First-principles data

MnNiIrAl (space group F-43m)
functional: r²SCAN
R(450 nm): 43 %
R(550 nm): 53 %
R(633 nm): 56 %
R(650 nm): 56 %